r2SCAN+U predicts that Ca1 F6 Mo1 in R-3, No. 148 has a TC of 0.56 K, a mean-field ordering temperature of 0.74 K, a ΘCW of 0.74 K, an energy span of the magnon dispersion of 0.29 meV, a magnon stiffness of 0.88 meV Å² and an exchange stiffness of 0.01 pJ/m.